Simulation summary

Zr4OsRu3Fe4Sn4 (space group No. 215) was studied in PBEsol, where its formation energy equals -0.39 eV per atom.
Within r2SCAN, Ti4VAl (space group No. 38) is found to have a formation energy of -0.12 eV per atom.
Within vdW-DF, In2Ga3P3S3 (space group No. 25) is found to have a formation energy of -0.55 eV per atom.
Within r2SCAN, LiAg3Cu2P2S8 (space group No. 5) is found to have a formation energy of -0.45 eV per atom.
Zr3CoNi2Al3 (space group No. 189) was studied in BLYP, where its formation energy equals -0.64 eV per atom.
NbRh (space group P21/m) was studied in optPBE-vdW (remark: doubtful: it includes the strain energy of another functional's geometry), where its formation energy equals -0.42 eV per atom.
Within r²SCAN+SOC, CdSbSe2I (space group No. 12) (remark: doubtful: it includes the strain energy of another functional's geometry) is found to have a formation energy of -0.55 eV per atom.
Within MS0, hexagonal gallium sesquisulfide (space group No. 169) (remark: doubtful: it includes the strain energy of another functional's geometry) is found to have a formation energy of -0.72 eV per atom. In experiments on Ga2S3 (Cc), the formation enthalpy is -122.8 kcal/mol (298 K).
Within r²SCAN+D3(BJ)-ATM+SOC, WRh5 (space group No. 189) (remark: doubtful: it includes the strain energy of another functional's geometry) is found to have a formation energy of -0.17 eV per atom.
Within MACE-MPA-0 (machine-learned potential), CaSnZnCdO4 (space group No. 6) is found to have a formation energy of -1.73 eV per atom.
Mg2Pd2In3 (space group No. 12) was studied in SevenNet-l3i5 (machine-learned potential), where its formation energy equals -0.43 eV per atom.
CoGa2 (space group No. 139) was studied in WC (remark: doubtful: it includes the strain energy of another functional's geometry), where its formation energy equals -0.21 eV per atom.
Cs2LiSb (space group Cmcm) was studied in PBEsol, where its formation energy equals -0.48 eV per atom.
Within rev-vdW-DF2, W3SeS (space group Cmcm) (remark: doubtful: it includes the strain energy of another functional's geometry) is found to have a formation energy of 0.00 eV per atom.
MgHgSi2P4 (space group No. 82) was studied in r2SCAN, where its formation energy equals -0.33 eV per atom.
Within r2SCAN, Sn2GeSiO8 (space group No. 5) (remark: doubtful: it includes the strain energy of another functional's geometry) is found to have a formation energy of -1.93 eV per atom.
LaNiGe (space group No. 194) was studied in LDA (remark: doubtful: it includes the strain energy of another functional's geometry), where its formation energy equals -0.62 eV per atom.
Within LDA, Ag2Al2S3Te (space group No. 5) is found to have a formation energy of -0.67 eV per atom.
HfZr2Se2Te4 (space group No. 8) was studied in LAK (remark: doubtful: it includes the strain energy of another functional's geometry), where its formation energy equals -1.08 eV per atom.
Ni2AuCu (space group No. 119) was studied in HSE06 (remark: doubtful: it includes the strain energy of another functional's geometry), where its formation energy equals 0.02 eV per atom.
Within r2SCAN, MnPtCu2 (space group No. 139) is found to have a formation energy of -0.32 eV per atom.
Within HSE06, Mg3HgSe4 (space group No. 215) is found to have a formation energy of -1.14 eV per atom.
Within r²SCAN+D3(BJ), BeGeSb2 (space group No. 122) is found to have a formation energy of 0.02 eV per atom.
Sn3Ge3Si (space group No. 8) was studied in PET-MAD-S 1.6 (machine-learned potential), where its formation energy equals 0.07 eV per atom.
Within HSE06, MnCu3O4 (space group Fmmm) (remark: doubtful) is found to have a formation energy of -0.89 eV per atom.
Within PBEsol, K2MnHgCl6 (space group No. 2) (remark: not the ground state) is found to have a formation energy of -1.33 eV per atom.
TiSi6C7 (space group No. 44) was studied in optB88-vdW (remark: doubtful: it includes the strain energy of another functional's geometry), where its formation energy equals -0.25 eV per atom.
Within BEEF-vdW, Sc2NiAs (space group No. 38) (remark: doubtful: it includes the strain energy of another functional's geometry) is found to have a formation energy of -0.88 eV per atom.
Ti2Rh8ZnIn3Ga2 (space group No. 139) was studied in PET-MAD-S 1.6 (machine-learned potential), where its formation energy equals -0.69 eV per atom.
SrNb2O6 (space group P21/c) was studied in r2SCAN, where its formation energy equals -3.19 eV per atom.
Within PBEsol, Ti5Te (space group No. 65) is found to have a formation energy of -0.23 eV per atom.
CsNaHgF6 (space group No. 149) was studied in r²SCAN-L (remark: doubtful: it includes the strain energy of another functional's geometry), where its formation energy equals -1.80 eV per atom.